{"formula": "(111) surface of iridium with 25% of its fcc hollows occupied by oxygen in a 2×2 superstructure", "case": "C atom (bonded to 3 H and C; one of 2 alike) of intact adsorbed AlMe2(OiPr), surface concentration Γ = 0.98 nm⁻²", "xc": "RPBE ΔSCF on r2SCAN+rVV10 geometries", "remark": "its lab check passed, but had no case like this; at best metastable, as a reacted form is lower", "binding energy of the C 1s photoemission line (zero at the Fermi level, calibrated using one measured line) [eV]": 283.93}
{"formula": "polar orthorhombic (Pca21) ZrO2 with Ce on 6.25% of the cation sites", "case": "biaxially strained (+3%) (111) film, single Zr30Ce2O64 SQS, coherent polarization reversal, O-crossing path through Pbcm (cation planes traversed)", "xc": "r2SCAN+rVV10", "remark": "this method missed its lab check; real films switch at far lower fields", "theoretical intrinsic coercivity from the steepest slope of the polarization-reversal path, forward [MV/cm]": 14.4, "backward-switching intrinsic Ec, from the steepest gradient of the energy–polarization path [MV/cm]": 14.8}
{"formula": "prereactive complex in the gas-phase abstraction reaction of Al(C2H5)3 with OH forming Al(CH3CH)(C2H5)2 and H2O", "case": "in the doublet electronic state", "xc": "PBE0-D3(BJ)//ωB97X-D3(BJ)", "remark": "not checked against measurements", "relative enthalpy ΔH at 298 K (isolated reactants taken as zero) [kJ/mol]": -257.7}
{"formula": "cubic BAs", "sg": "#216", "case": "substitutional Fe on the B site, charge-neutral, 1 unpaired spin", "xc": "r2SCAN", "remark": "rough, as its spin state depends on the k-points", "on-site IFC of Fe (softest axis) [eV/Å²]": 18.4, "intermediate principal value of the onsite force-constant tensor Φii of the iron atom [eV/Å²]": 18.4, "on-site spring constant k_max of iron in the direction of greatest stiffness [eV/Å²]": 23.4}
{"formula": "Nb2CP MAX phase", "case": "crystal structure from r2SCAN", "xc": "PBEsol", "(ρ₀λ)_a, constant mean free path [×10⁻¹⁶ Ω m²]": 12.8, "resistivity–mean free path product for transport along c, constant-λ approximation [×10⁻¹⁶ Ω m²]": 11.3, "ρ×λ figure of merit (constant mean free path, from the isotropic average of the conductivity tensor) [×10⁻¹⁶ Ω m²]": 12.3}
{"formula": "H-covered TiN(100) at a coverage of 16.8 H atoms/nm², starting from the clean surface", "case": "removal of one surface atom as TiH(g), lateral cell area of 0.71 nm²", "xc": "r2SCAN+rVV10", "remark": "not checked against measurements; a rebuilt layer, which a real surface needn't reach; an upper bound", "removal energy at the easiest site found, with any ligands taken from the surface [eV]": 7.27}
{"formula": "the reaction AlH2(CH2CHCH2)* → AlH(CH2CHCH2)* + H* on Al/Ir-terminated IrAl(110)", "xc": "optB88-vdW//rev-vdW-DF2", "remark": "the same calculation in rev-vdW-DF2 missed its lab check", "Ea,app (from the gas-phase reactant) [eV]": -3.42}
{"formula": "wurtzite GaN with Zn on 16.7% of the cation sites and Ta on 8.33% of the cation sites", "case": "stress-free, one quasi-random Ga36Zn8Ta4N48 cell, lowest unconstrained path found for polarization reversal in 48 formula units", "xc": "LDA", "remark": "not checked against measurements", "energy barrier to polarisation reversal, ΔEb [meV per formula unit]": 111.6}